Calculations on Ga2N4SnZn (I-4, no. 82) with HSE06 with spin-orbit coupling where it matters, averaged at 300 K, over all directions yield a ⟨m_h*⟩ (HSE06) of 0.94 m0. Calculations on GeIn2MgN4 (I-4, no. 82) with HSE06 with spin-orbit coupling where it matters, averaged at 300 K, over all directions yield a ⟨m_h*⟩ (HSE06) of 1.30 m0. With HSE06 with spin-orbit coupling where it matters, averaged at 300 K, we obtain for RaTe (radium telluride) (Fm-3m, no. 225) a ⟨m_h*⟩ (HSE06) of 0.59 m0. With HSE06 with spin-orbit coupling where it matters, averaged at 300 K, over all directions, we obtain for InS (I4/mcm) (carriers: holes) a ⟨m_h*⟩ (HSE06) of 0.48 m0. With HSE06 with spin-orbit coupling where it matters, averaged at 300 K, over all directions, we obtain for layered LiRhO2 (R-3m) a ⟨m_h*⟩ (HSE06) of 3.05 m0. Calculations on InPTe3Zn3 (R3m, no. 160) (carriers: both) with HSE06 with spin-orbit coupling where it matters, averaged at 300 K yield a ⟨m_h*⟩ (HSE06) of 0.39 m0. With HSE06 with spin-orbit coupling where it matters, averaged at 300 K, over all directions, we obtain for AsCd2Sb3Sn2 (C2, no. 5) a ⟨m_h*⟩ (HSE06) of 0.27 m0.